formula & symmetry & theory & result \\
\hline
antiperovskite AlTi$_{3}$N & - & r²SCAN & ratio of the second-greatest to the greatest of the three principal plasma energies 1; share of sunlight that a flat surface absorbs 48 %; transmittance of daylight through a film 10 nm thick 17 %; plasmonic quality −ε1/ε2 at 633 nm 0.00; reflectance at 633 nm 47 %; contrast of the reflectance between polarisations at 633 nm 0 points \\
rhombohedral MoTiZnO$_{6}$ & No. 146 & r²SCANh & calculated band gap 4.18 eV \\
hexagonal Sb$_{2}$Te & - & vdW-DF-cx & volume 31.1 Å³/atom \\
Ba4Au3Sn20 & R3m & r²SCAN & magnetic moment 0.00 μB/atom \\